Formula, Symmetry, System, Functional, Remark, Result
Ti2ErNaO6, "Pmn2_1, orthorhombic", (010) face, r2SCAN meta-GGA, 4f levels left out, ionization potential 6.94 eV
ordered InTe0.5S0.5, "P3m1, trigonal", -, G0W0 from r2SCAN, -, theoretical Eg^G₀W₀ 1.57 eV
V2O5 (vanadium pentoxide), "C2/m, monoclinic", Mo_V defect, "r2SCAN+rVV10, against HSE06's band edges", -, donor ionization energy 0.57 eV; depth of the defect's deepest level from the nearer band edge 0.57 eV
vaterite-type gadolinium borate, "C2/c, monoclinic", (31-1) face, r2SCAN meta-GGA, -, surface energy σ 0.88 J/m2
Al2Mg28CuNaO32, "Cmmm, orthorhombic", -, r2SCANh, -, theoretical band gap 2.78 eV
Li3Ba2TaN4, C2/c, -, r2SCANh, -, magnetic moment per atom 0.00 μB/atom
NiHf3N, "Cmcm, orthorhombic", -, r2SCAN meta-GGA, -, calculated density 13.06 g/cm^3; E_hull (compound itself excluded from the hull) -42 meV/atom; cohesive energy Ec 6.79 eV per atom; DOS(EF) 0.41 per eV per atom
RbBS3, "P2_1/c, monoclinic", -, HSE06 hybrid DFT, -, theoretical smallest valence-to-conduction band separation at the same k-point 3.59 eV
Ge2MoO6, "C2/c, monoclinic", -, r2SCAN+U, -, max. atomic moment 1.07 μB; magnetisation μ0M 0.20 T; energy gain of the FM state over the most stable alternative spin configuration 1 meV per magnetic atom
CdAg2SiSe3S, "Cm, monoclinic", Cd_Si defect, "the study of a defect (r2SCAN+rVV10, against HSE06's band edges)", -, "formation energy of the defect with the Fermi level at mid-gap, under growth conditions that favour it 1.43 eV"
InPd2Sc2, "P4_2/mnm, tetragonal", (112) face, r2SCAN meta-GGA, -, surface energy σ 1.35 J/m2
Zn3RhCa4, "Pmm2, orthorhombic", -, r2SCAN meta-GGA, -, compression modulus 38 GPa
Os5ZnSi4, P4/mmm, -, r2SCAN meta-GGA, -, mean atomic volume 12.9 Å^3/atom
WCaSrBaO6, "I-4, tetragonal", -, HSE06 hybrid DFT, -, enthalpy of formation -2.83 eV per atom
Cu12Sb3AsS16, "Amm2, orthorhombic", -, HSE06 hybrid DFT, -, theoretical band gap including spin-orbit coupling 0.90 eV; calculated density 4.59 g/cm^3; E_hull (compound itself excluded from the hull) 3 meV/atom
S8O (octasulfur monoxide), "Pca2_1, orthorhombic", H_i defect, the study of a defect in DD-RSH-CAM (with r2SCAN+rVV10's lattice and size correction), -, "defect acceptor level above the VBM (DD-RSH-CAM) 2.88 eV; DD-RSH-CAM depth of the defect's deepest level from the nearer band edge 2.22 eV; interstitial H donor level below the CBM (DD-RSH-CAM) 2.22 eV; H⁺ interstitial formation energy for EF at the top of the valence band (DD-RSH-CAM, chemical potential set by H2 gas) -0.88 eV"
CdHfO3 (cadmium hafnate), "R-3, rhombohedral", -, r2SCAN meta-GGA, -, mean atomic volume 13.1 Å^3/atom
ordered Pb2Hf0.125Ti0.875O4, "Cm, monoclinic", -, r2SCANh, -, magnetic moment per atom 0.00 μB/atom
Sc5O2, "C2/c, monoclinic", -, DFT-LDA, -, shear modulus of elasticity 61 GPa; elastic modulus (E) 155 GPa
HfGe2O6, "Pbcn, orthorhombic", (311) face, r2SCAN meta-GGA, -, surface energy σ 1.33 J/m2
CuKTe2, "P4/nmm, tetragonal", -, r2SCAN meta-GGA, -, mean atomic volume 29.3 Å^3/atom
TaZrN, "P4/nmm, tetragonal", along: 0 0 1, r2SCAN meta-GGA, -, theoretical tensile strength 25.5 GPa; critical tensile strain εc at peak stress 13 %
HgMg2Se3, "Cc, monoclinic", Ag_Hg defect, "the study of a defect (r2SCAN+rVV10, against HSE06's band edges, with one trapped carrier's self-interaction removed)", -, "formation energy of the defect with the Fermi level at mid-gap, under growth conditions that favour it 0.56 eV"
In2Ba4Te2Se5, "P4/mbm, tetragonal", -, HSE06 hybrid DFT, -, theoretical smallest valence-to-conduction band separation at the same k-point 2.71 eV; theoretical band gap including spin-orbit coupling 2.49 eV